alpha-quartz SiO2 in P3221, (0001) surface, 9.1 Å film by DFT-r2SCAN → E_vac − E_VBM 8.74 eV; vs measured: SiO2 (amorphous): ionisation energy 9.4 eV
SiGe(100) in Iba2, 13.5 Å slab, dangling bonds saturated with H by DFT-r2SCAN → E_vac − E_VBM 4.25 eV
CrSiTe₃ in R-3, two-dimensional (2D) nanosheet, 1-layer slab by rev-vdW-DF2 → E_vac − E_VBM 5.13 eV
GaAlNP in P3m1, (11-20) surface, 7.0 Å film by HSEsol → E_vac − E_VBM 5.70 eV
TaSi₃C₄(11-20) in P3m1, film 6.3 angstroms in thickness by RPBE → E_vac − E_VBM 4.42 eV
InGaSSe, neutral selenium vacancy in a sheet, cell size N_atoms = 36 by optB86b-vdW (remark: doubtful) → E_vac − E_VBM 5.57 eV
t-ZrO₂(100), film 5.3 angstroms in thickness by DFT-PBEsol → E_vac − E_VBM 4.66 eV
Ca₂PbO₄(010) in Pbam, film 14.6 angstroms in thickness by DFT-PBEsol → E_vac − E_VBM 5.13 eV